First-principles data

1. Ba2PtAg3 [No. 69]: DFT (r2SCAN) volume 28.4 Å3/atom
2. K2TiSi6O15 [P21]: DFT (r2SCAN) hole effective mass along b 5.1 m₀, hole effective mass along the c axis 9.2 m₀